Calculated properties

[r2SCAN with HSE06 band edges] H-terminated diamond(100) with a Ta₂Ni overlayer (remark: this method failed its lab check): electron barrier height = 4.40 eV, hole barrier height = 0.90 eV
[HSE06 + spin-orbit coupling] GaAs/ZnₓMg₁₋ₓSe (x = 0.625) heterostructure grown on GaAs(110): band offset VBM(GaAs) − VBM(Zn₀.₆₂₅Mg₀.₃₇₅Se) = 1.226 eV, theoretical band gap of GaAs = 1.304 eV, theoretical band gap of Zn₀.₆₂₅Mg₀.₃₇₅Se = 2.685 eV
[HSE06 + spin-orbit coupling] Al₀.₀₆₂₅Ga₀.₉₃₇₅As₀.₁₈₇₅P₀.₆₂₅Sb₀.₁₈₇₅/Ge₁₋ₓSnₓ (x = 0.125) heterostructure grown on GaAs(110): band offset VBM(Al₀.₀₆₂₅Ga₀.₉₃₇₅As₀.₁₈₇₅P₀.₆₂₅Sb₀.₁₈₇₅) − VBM(Ge₀.₈₇₅Sn₀.₁₂₅) = -0.862 eV, theoretical band gap of Al₀.₀₆₂₅Ga₀.₉₃₇₅As₀.₁₈₇₅P₀.₆₂₅Sb₀.₁₈₇₅ = 1.589 eV, theoretical band gap of Ge₀.₈₇₅Sn₀.₁₂₅ = 0.268 eV
[r2SCAN+rVV10] Hf₃Te₂(001) on InSb(110) (remark: this method failed a lab check: work of separation): work of interfacial separation = 0.26 J/m2
[a dielectric-dependent hybrid + spin-orbit coupling] KNbO3/LaGaO3 on KNbO3(001): band offset VBM(KNbO₃) − VBM(LaGaO₃) = 0.151 eV, theoretical band gap of KNbO₃ = 2.889 eV, theoretical band gap of LaGaO₃ = 5.442 eV
[DFT-r2SCAN] Zr2Rh on ZnO(10-10): γ_int = -2.98 J/m2
[r2SCAN+rVV10] MgGeAs₂(001) on SmSF(001): work of interfacial separation = 0.70 J/m2, shortest film–substrate distance = 2.33 Å, interface dipole = 0.27 eV
[r2SCAN+rVV10] Pnma TiSi(210) on Ia-3 Sc2O3(100): shortest film–substrate distance = 1.86 Å, interface dipole = 2.59 eV
[r2SCAN with HSE06 band edges] largely disordered ZnZr on a HfO₂ substrate, with 4.5 O/nm² at the interface (remark: a learned potential made the glass; doubtful): hole barrier height = 4.305 eV
[r2SCAN+rVV10 with HSE06 band edges] Ta₂N(10-10) on BaSb₂O₆(10-11) (remark: this method failed a lab check: a barrier's change between two metals on one substrate): electron barrier height = 0.68 eV, hole barrier height = 4.19 eV
[r2SCAN+rVV10] Li(110) on BaAgP(10-10) (remark: this method failed a lab check: work of separation): work of interfacial separation = 1.12 J/m2
[r2SCAN+rVV10] WC(11-20) on GaAsO₄(01-12): shortest film–substrate distance = 2.09 Å